formula & symmetry & functional & remark & calculated E$_{gap}$ [eV] & experiment \\
\hline
Lu$_{2}$O$_{2}$(O$_{2}$) & C2/m, no. 12 & HSE06 & - & 5.9 & - \\
Cs$_{2}$SiB$_{4}$O$_{9}$ & C2, no. 5 & r²SCAN & - & 5.4 & - \\
CuAlSeS & Cc & DD-r2SCANH with spin-orbit coupling & - & 3.0 & - \\
InMo$_{3}$Te$_{3}$ & P6$_{3}$/m, no. 176 & r²SCAN & - & 0.0 & band gap = 0 eV (a metal, no gap) \\
rhombohedral antimony selenide & - & HSE06 & without spin-orbit coupling & 0.2 & Sb2Se3 (Pnma): band gap = 1.2 eV (300 K) \\
β-zirconium oxide phosphate & - & r2SCAN+rVV10 & - & 4.9 & - \\
Ag$_{24}$SbP$_{7}$Se$_{32}$ & Cm, no. 8 & HSEsol & - & 1.3 & - \\
Ce$_{2}$Co$_{12}$Ge$_{7}$ & P$\bar{6}$, no. 174 & r²SCAN & - & 0.0 & - \\
Ag$_{2}$In$_{2}$GeSe$_{6}$ & Cc, no. 9 & G0W0 with spin-orbit coupling & - & 1.5 & optical gap = 1.59 eV (single crystal, 200 K) \\
KIn2Ga2 & I4/mmm & r2SCAN+rVV10 & - & 0.0 & - \\
CuC$_{6}$O$_{4}$N$_{6}$H$_{4}$ & P2$_{1}$/c, no. 14 & HSE06 & - & 4.3 & - \\
Ac$_{5}$GeTe$_{4}$ & I4/m, no. 87 & r2SCAN+rVV10 & - & 0.0 & - \\
KAg$_{2}$AsSe$_{4}$ & I222, no. 23 & HSE06 & - & 0.5 & - \\
Mg$_{2}$SnSiAs$_{4}$ & I$\bar{4}$, no. 82 & r2SCAN+rVV10 & - & 1.6 & - \\
BaMgNi$_{2}$ & Pmma, no. 51 & r²SCAN & - & 0.0 & - \\
sodium hexatitanate & C2/m, no. 12 & HSE06 & - & 4.7 & band gap = 3.5 eV (powder) \\